First-principles data

Task: estimate the DFT-PBEsol result for rhombohedral Ba2CuPt (R3m) (-2.25% equibiaxial strain in (0001)).
Answer: average DOS within approximately ±0.2 eV of the Fermi level 0.972 states/eV per atom, average Fermi velocity 2.792 10⁵ m/s, E_strained − E_unstrained 9.166 meV atom⁻¹ and mean biaxial stress (tension positive) -1.774 GPa

Q: What does hybrid DFT (HSE06) give for orthorhombic CoCuS2Y4 (Amm2)?
A: The average DOS within approximately ±0.2 eV of the Fermi level is 0.400 states/eV per atom.

Task: estimate the DFT (LDA) result for monoclinic S2Sc3Te2 (C2/m).
Answer: average DOS within approximately ±0.2 eV of the Fermi level 0.474 states/eV per atom

Q: What does DFT (LDA) give for Pt5Au (P-62m)?
A: The average DOS within approximately ±0.2 eV of the Fermi level is 1.706 states/eV per atom.

Q: What does DFT (r2SCAN) give for monoclinic ordered W0.25Mo0.75 (P2_1/m)?
A: The average DOS within approximately ±0.2 eV of the Fermi level is 0.784 states/eV per atom.

Task: estimate the DFT (r2SCAN) result for Nb2WCo4Ag (Pmmm) (on the lattice of Nb2WCo4Ni).
Answer: average DOS within approximately ±0.2 eV of the Fermi level 0.795 states/eV per atom

Q: What does BLYP give for face-centered cubic Pt (uniaxial strain ε = -3.6% along [001])?
A: The average DOS within approximately ±0.2 eV of the Fermi level is 2.008 states/eV per atom, the average Fermi velocity is 3.760 10⁵ m/s, the E_strained − E_unstrained is 4.763 meV atom⁻¹ and the σ (uniaxial, tension positive) is -2.481 GPa.

Q: What does r²SCAN+D3(BJ) give for orthorhombic NbSiV2 (Ama2)?
A: The average DOS within approximately ±0.2 eV of the Fermi level is 1.140 states/eV per atom.

Q: What does DFT-PBEsol give for PuRh2 (Fd-3m)?
A: The average DOS within approximately ±0.2 eV of the Fermi level is 2.466 states/eV per atom, the near-E_F spin polarization is 81.51 % and the largest local magnetic moment (spin contribution) is 4.778 Bohr magnetons.

Task: estimate the MS-B86bl result for PtCd4 (Ccce) (on the lattice of PtSn4).
Answer: average DOS within approximately ±0.2 eV of the Fermi level 0.382 states/eV per atom

Q: What does DFT (r2SCAN) give for NbRuN (P4/nmm)?
A: The average DOS within approximately ±0.2 eV of the Fermi level is 0.613 states/eV per atom, the modulus of rigidity (Hill average) is 156.9 GPa, the VRH Young's modulus is 400.7 GPa, the elastic stiffness constant C11 is 524.6 GPa, the elastic stiffness constant C12 is 260.0 GPa and the elastic stiffness constant C13 is 173.7 GPa.

Task: estimate the EV93 result for orthorhombic Co3Mo3Pt2 (Pmm2).
Answer: average DOS within approximately ±0.2 eV of the Fermi level 0.867 states/eV per atom, near-E_F spin polarization -30.27 % and largest local magnetic moment (spin contribution) 1.787 Bohr magnetons

Task: estimate the DFT-PBEsol result for hexagonal CoHgS2 (P6_3/mmc) (in the AuCoS2 lattice).
Answer: average DOS within approximately ±0.2 eV of the Fermi level 0.447 states/eV per atom

Task: estimate the DFT-PBEsol result for monoclinic AgCu2Ru (P2/m) (+2.4% equibiaxial strain in (001)).
Answer: average DOS within approximately ±0.2 eV of the Fermi level 0.525 states/eV per atom, average Fermi velocity 4.498 10⁵ m/s, E_strained − E_unstrained 16.99 meV atom⁻¹ and mean biaxial stress (tension positive) 8.036 GPa

Task: estimate the DFT (r2SCAN) result for WIr8 (I4/mmm).
Answer: average DOS within approximately ±0.2 eV of the Fermi level 0.710 states/eV per atom, modulus of rigidity (Hill average) 230.9 GPa, VRH Young's modulus 573.5 GPa, elastic stiffness constant C11 696.6 GPa, elastic stiffness constant C12 152.2 GPa and elastic stiffness constant C13 256.7 GPa

Task: estimate the HISS result for AgZnBi (C2/m) (-1.2% biaxial strain in the (010) plane).
Answer: average DOS within approximately ±0.2 eV of the Fermi level 0.227 states/eV per atom, E_strained − E_unstrained 0.862 meV atom⁻¹ and mean biaxial stress (tension positive) -0.476 GPa

Q: What does DFT-PBEsol give for orthorhombic O2Sn2Ti5V (Amm2) (at p = 6 GPa)?
A: The average DOS within approximately ±0.2 eV of the Fermi level is 0.676 states/eV per atom.

Task: estimate the r²SCAN+SOC result for Heusler AlPt2Sc.
Answer: average DOS within approximately ±0.2 eV of the Fermi level 0.423 states/eV per atom and average Fermi velocity 7.265 10⁵ m/s

Task: estimate the GAM result for tetragonal Br2Cl4CsIrRb (I-4m2) (remark: doubtful: the average over energy may be far from the value at the Fermi level itself, and can even change the other way).
Answer: average DOS within approximately ±0.2 eV of the Fermi level 0.759 states/eV per atom

Q: What does GAM give for MoPt4Ni3 (I4/mmm) (at 4.5 GPa)?
A: The average DOS within approximately ±0.2 eV of the Fermi level is 1.330 states/eV per atom.

Q: What does DFT-PBEsol give for Mg4IrPdIn2 (P-6m2)?
A: The average DOS within approximately ±0.2 eV of the Fermi level is 0.499 states/eV per atom, the modulus of rigidity (Hill average) is 29.10 GPa, the VRH Young's modulus is 78.28 GPa, the elastic stiffness constant C11 is 149.4 GPa, the elastic stiffness constant C12 is 98.18 GPa and the elastic stiffness constant C13 is 39.75 GPa.

Task: estimate the OFR2 result for tetragonal W2Zr3 (I4/mmm) (uniaxial strain ε = -1.6% along [001]).
Answer: average DOS within approximately ±0.2 eV of the Fermi level 1.475 states/eV per atom, E_strained − E_unstrained 1.620 meV atom⁻¹ and σ (uniaxial, tension positive) -1.306 GPa

Task: estimate the PBEsol+SOC result for Fe5GaPb2 (I4/mmm).
Answer: average DOS within approximately ±0.2 eV of the Fermi level 0.987 states/eV per atom, largest local magnetic moment (spin contribution) 2.506 Bohr magnetons and magnitude of the largest atomic orbital magnetic moment 0.085 Bohr magnetons

Task: estimate the DFT (r2SCAN) result for monoclinic Si4TiWZr2 (Pm) ((001)-plane biaxial strain: +2.25%, cell clamped out of plane).
Answer: average DOS within approximately ±0.2 eV of the Fermi level 0.519 states/eV per atom, E_strained − E_unstrained 18.97 meV atom⁻¹ and mean biaxial stress (tension positive) 8.095 GPa